## Al3In2As5 (space group Imm2)
PET-MAD-S 1.6 (machine-learned potential) results
E$_{f}$: -0.51 eV per atom

## tetragonal Sn$_{4}$CdSeTe$_{4}$ (space group I4mm)
PBEsol results
E$_{f}$: -0.30 eV per atom

## triclinic Cr$_{2}$MnSe$_{4}$ (space group P$\bar{1}$)
PET-OMat-S (machine-learned potential) results
remark: doubtful
E$_{f}$: -0.52 eV per atom

## rhombohedral HfGa$_{2}$MgO$_{6}$ (space group R3)
MACE-MPA-0 (machine-learned potential) results
E$_{f}$: -2.63 eV per atom

## BaAl2AuZn (space group I4mm)
r2SCAN results
E$_{f}$: -0.47 eV per atom

## Zr6Ti4AgAu (space group I4/mmm)
PET-MAD-S 1.6 (machine-learned potential) results
E$_{f}$: -0.08 eV per atom

## hexagonal ordered Cu$_{3}$Al$_{0.5}$Ga$_{0.5}$ (space group P$\bar{6}$m2)
LDA results
remark: doubtful: it includes the strain energy of another functional's geometry
E$_{f}$: -0.16 eV per atom

## cubic PtRh$_{7}$ (space group Fm$\bar{3}$m)
BEEF-vdW results
E$_{f}$: 0.00 eV per atom

## cubic CoRuSc$_{2}$ (space group Fm$\bar{3}$m)
HSE06 results
remark: doubtful: it includes the strain energy of another functional's geometry
E$_{f}$: -0.48 eV per atom

## tetragonal In$_{3}$PTe$_{2}$ (space group I4/mmm)
TM results
E$_{f}$: -0.18 eV per atom

## orthorhombic AlAg$_{4}$ (space group Cmmm)
PBEsol results
E$_{f}$: 0.05 eV per atom

## tetragonal PoGa$_{2}$Te$_{4}$ (space group I4/m)
r²SCAN+D3(BJ) results
E$_{f}$: -0.32 eV per atom

## GaAl2B2N5 (space group Cm)
PBEsol results
E$_{f}$: -0.98 eV per atom

## Al4PBiSb2 (space group R3m)
HSE06 results
remark: doubtful: it includes the strain energy of another functional's geometry
E$_{f}$: -0.26 eV per atom

## tetragonal ordered CuIn$_{0.5}$Ga$_{0.5}$S$_{2}$ (space group I$\bar{4}$)
HSE06 results
E$_{f}$: -0.67 eV per atom

## Au2Al2Se3S (space group P1)
PBEsol results
E$_{f}$: -0.53 eV per atom